Computed values

BEEF-vdW run on tetragonal dichromium boride (space group #140) finished: electronic density of states near the Fermi level (within about 0.4 eV) = 0.838 states/eV per atom
DFT (LDA) run on infinite-layer SrCuO2, Cu-site Pt, substitution level 1/8 finished: electronic density of states near the Fermi level (within about 0.4 eV) = 0.345 states/eV per atom
HISS run on SrFeB (space group P4/nmm) finished: electronic density of states near the Fermi level (within about 0.4 eV) = 0.420 states/eV per atom, spin polarization around the Fermi energy = 9.36 %, largest local magnetic moment (spin contribution) = 1.808 μB
DFT (r2SCAN) run on orthorhombic nickel gallate (space group #74), O-site F (next to 3 Ga and 1 Ni), substitution level 1/16 (remark: not the ground state) finished: a = 5.843 Å, b lattice parameter = 5.954 Å, cell length c = 8.294 Å, ⟨d⟩ from the doped site to its 4 NNs = 2.179 Å, change in average atomic volume = 2.446 %
DFT (PBEsol) run on orthorhombic IrCo4Al5 (space group #65), neutral Co-on-Al antisite defect (next to 6 Al, 6 Co and 2 Ir), 40-atom supercell finished: electronic density of states near the Fermi level (within about 0.4 eV) = 0.540 states/eV per atom, spin polarization around the Fermi energy = -11.30 %, total spin magnetic moment of the cell = 2.786 μB, largest local magnetic moment (spin contribution) = 1.503 μB
DFT (r2SCAN) run on monoclinic Pt5Ni4 (space group #12), (001) surface, film thickness 7.6 Å finished: surface energy per unit area = 2.13 J m⁻²
DFT (PBEsol) run on triclinic ordered Ga0.75Al0.25P (space group #2), neutral Al vacancy, 32-atom supercell (remark: doubtful: the moment doesn't fit the electron count, so bands are partly filled on this k-mesh) finished: total spin magnetic moment of the cell = 0.556 μB, largest local magnetic moment (spin contribution) = 0.080 μB
HISS run on rhombohedral Pd2NiAu (space group #166), (11-20) surface, film thickness 9.6 Å (remark: doubtful: the cells may be in different spin or electronic states, so their differences needn't come from the stated change) finished: magnetic moment per atom = 0.45 Bohr magnetons per atom